Q: What does r2SCAN give for Zr2PbSi3 (Pmmn, orthorhombic)?
A: The mass density is 6.85 g cm⁻³, the energy above the convex hull of competing phases is 298 meV per atom, the E_coh is 5.06 eV per atom and the DOS at EF is 0.30 per eV per atom.

Q: What does r²SCAN+U give for Ca2MnSnO6 (P2_1/c, monoclinic)?
A: The mass density is 5.12 g cm⁻³ and the energy above the convex hull of competing phases is 24 meV per atom.

Task: estimate the rev-vdW-DF2 result for HfBi (Cmcm, orthorhombic).
Answer: mass density 13.16 g cm⁻³, energy above the convex hull of competing phases -3 meV per atom and DOS at EF 0.52 per eV per atom

Task: estimate the r2SCAN result for LuNbC2 (R-3m, rhombohedral).
Answer: mass density 9.68 g cm⁻³, energy above the convex hull of competing phases -59 meV per atom, E_coh 7.18 eV per atom and DOS at EF 0.15 per eV per atom

Q: What does r2SCAN give for Ca3AgSn3 (Imm2)?
A: The mass density is 4.74 g cm⁻³, the energy above the convex hull of competing phases is 83 meV per atom, the E_coh is 3.27 eV per atom and the DOS at EF is 0.43 per eV per atom.

Q: What does r2SCAN give for Zr4AuIn3 (P4/mmm, tetragonal)?
A: The mass density is 8.83 g cm⁻³, the energy above the convex hull of competing phases is 9 meV per atom, the E_coh is 4.63 eV per atom and the DOS at EF is 0.57 per eV per atom.

Task: estimate the r2SCAN result for magnesite (MgCO3) (R-3c, rhombohedral).
Answer: mass density 3.02 g cm⁻³, energy above the convex hull of competing phases -150 meV per atom and E_coh 5.78 eV per atom
Experiment gives it a density of 2.958 g/cm³ (magnesite) and a cohesive energy of 2707.7 kJ/mol (298.15 K, atomisation enthalpy at 298 K).

Q: What does r²SCAN+U give for LiMnTiO4 (P4_322, tetragonal)?
A: The mass density is 3.89 g cm⁻³ and the energy above the convex hull of competing phases is 25 meV per atom.

Q: What does r2SCAN give for Na3Nb4O12 (P1, triclinic)?
A: The mass density is 4.38 g cm⁻³, the energy above the convex hull of competing phases is 80 meV per atom, the E_coh is 5.94 eV per atom and the DOS at EF is 0.19 per eV per atom.

Q: What does r²SCAN+rVV10 give for Sc5S7 (C2/m, monoclinic)?
A: The mass density is 3.26 g cm⁻³, the energy above the convex hull of competing phases is 41 meV per atom, the E_coh is 5.74 eV per atom and the DOS at EF is 0.17 per eV per atom.

Q: What does r2SCAN give for half-Heusler ScPtSb?
A: The mass density is 9.38 g cm⁻³, the energy above the convex hull of competing phases is -265 meV per atom and the E_coh is 5.37 eV per atom.

Q: What does r2SCAN give for Cu (Fm-3m)?
A: The mass density is 9.23 g cm⁻³, the energy above the convex hull of competing phases is 0 meV per atom, the E_coh is 3.89 eV per atom and the DOS at EF is 0.28 per eV per atom.
As measured, it has a density of 8960 kg/m³, or 8.96 g/cm³ (at STP) and a cohesive energy of 80.4 kcal/mol, or 3.49 eV per atom (bulk).